formula; system; method; remark; area-normalised count of contacts from film nitrogen to electrode carbon [per nm²]; shortest N(film)–C(electrode) distance [Å]; average length of interfacial contacts between N atoms of the film and C atoms of the electrode [Å]; area-normalised count of contacts from film scandium to electrode carbon [per nm²]; shortest Sc(film)–C(electrode) distance [Å]; average length of interfacial contacts between Sc atoms of the film and C atoms of the electrode [Å]
(0001)-oriented wurtzite Al0.75Sc0.25N between short-circuited carbon-terminated TaC(111) electrodes; single-domain film 8 cation planes thick, atomically sharp contacts, less abundant cation ordered in zigzag chains, rock-salt TaC strained to match the film, interface at the tail of the polarization vector; r2SCAN+rVV10; not checked against measurements; 11.1; 1.43; 1.46; 8.4; 2.31; 2.31